Calculated properties

Task: estimate the DFT-r2SCAN result for Au4 Rh1 Zn5 (P4/mmm).
Answer: average volume per atom 15.1 Å3/atom

Q: What does DFT-r2SCAN give for Ta2Co2Au (P4/mbm)?
A: The average volume per atom is 14.6 Å3/atom.